| Formula | Symmetry | Case | Functional | Remark | Result |
|---|---|---|---|---|---|
| cinnabar (HgS) | No. 154 | H in an interstitial position | r2SCAN+rVV10 with HSE06 band edges | - | E(-/+) - E_VBM 1.92 eV; E_CBM - E(-/+) 0.29 eV |
| stibnite (Sb2S3) | - | F-for-S substitution, growth environment most conducive to this defect, lattice site 4c (0.38, 0.25, 0.56) | r2SCAN+rVV10 with HSE06 band edges | further charges may be stable | charge-state +1 formation energy (EF at the VB maximum) -0.56 eV; charge-state 0 formation energy (EF at the VB maximum) 0.84 eV; charge-state -1 formation energy (EF at the VB maximum) 2.11 eV |
| BaFeNiAs2 | I-4m2 | (103) surface, ending in Fe over As and, on the other side, ending in Ni over As | r²SCAN | - | average surface energy of the two slab faces 0.69 J m-2; mean surface stress (fxx + fyy)/2 (tension positive) 0.3 N/m |
| PuSnBr6 | C2/m | - | r2SCAN+rVV10 | - | cell volume per atom 34.4 Å³ per atom |